hexagonal Ge1 Pd2 Zr1 in P6₃/mmc, No. 194 | r2SCAN | net spin moment: 0.00 μB per atom
tetragonal Bi1 Cl2 Nd1 O2 in P4mm, No. 99 | r²SCAN+rVV10 (remark: 4f levels left out) | computed energy band gap: 3.09 eV
rhombohedral Bi1 Lu3 O6 in R3̄, No. 148 | r2SCAN | computed energy band gap: 3.07 eV
hexagonal perovskite Ba₅Nb₄O₁₅, (0001) surface, atoms: as cut | r²SCAN+rVV10 | VBM depth below vacuum (semi-local functional): 4.17 eV | semilocal EA: 0.98 eV
tetragonal C1 Hg2 Pd30 Ti8 in I4/mmm, No. 139, no spin | r2SCAN | ΔH_f: -0.52 eV per atom
K2NaAlAs2 in Ibam | HSE06 | computed energy band gap: 1.85 eV
Ta3Mo2Os in P-3m1 | r2SCAN | density ρ: 15.65 g/cm^3 | decomposition energy ΔE_d (compound minus competing phases): 1 meV/atom | cohesive energy: 7.58 eV per atom | D(E_F): 0.52 per eV per atom
monoclinic Cs1 In5 S8 in C2/m, No. 12 | HSE06 | computed energy band gap: 2.36 eV